[HSE06] Ba2BiInO6 (barium bismuth indium oxide) (Fm-3m): calculated Eg^dir = 0.89 eV, calculated Eg (with SOC) = 0.90 eV, calculated min. direct gap (incl. SOC) = 0.90 eV
[r²SCAN] Ca2Pd3Ga4Ge (calcium palladium gallium germanide) (P-4m2): formation energy = -0.66 eV per atom